Y3NiLi2Al3 (P-62m, No. 189) was studied in r²SCAN+rVV10, where its density of states within about 0.2 eV of the Fermi level equals 0.501 states/eV per atom, its spin polarisation near the Fermi level equals -23.21 % and its largest spin moment on one atom equals 0.224 μB. Within r2SCAN, ScNbCo4 (F-43m, No. 216) is found to have a density of states within about 0.2 eV of the Fermi level of 1.242 states/eV per atom. TiPtHg (P4/nmm) (+3.6% shear strain between [100] and [001]) was studied in PBEsol, where its density of states within about 0.2 eV of the Fermi level equals 0.902 states/eV per atom, its energy relative to the unstrained cell equals 3.216 meV/atom and its shear stress equals 1.672 GPa. Within r²SCAN+SOC, MgCdInBi (Pmmm, No. 47) (-0.8% uniaxial strain along [001]) is found to have a density of states within about 0.2 eV of the Fermi level of 0.374 states/eV per atom and a mean Fermi velocity of 9.426 10⁵ m/s. Within HSE06, VRh (P2/m, No. 10) is found to have a density of states within about 0.2 eV of the Fermi level of 0.435 states/eV per atom, a shear modulus (Hill average) of 103.8 GPa, a Young's modulus (Hill average) of 274.9 GPa, a Poisson's ratio (Hill average) of 0.325, a longitudinal speed of sound in a polycrystal of 6.432 km/s and a transverse speed of sound in a polycrystal of 3.276 km/s. Within PBEsol, ZrMo3CN3 (P3m1, No. 156) (on the lattice of TiMo3CN3) is found to have a density of states within about 0.2 eV of the Fermi level of 0.366 states/eV per atom. Within LDA, TaNbNi (Ima2, No. 46) is found to have a density of states within about 0.2 eV of the Fermi level of 1.127 states/eV per atom. Within HSE06, LaZr2Ni (P4/mmm, No. 123) is found to have a density of states within about 0.2 eV of the Fermi level of 0.799 states/eV per atom and a mean Fermi velocity of 3.593 10⁵ m/s.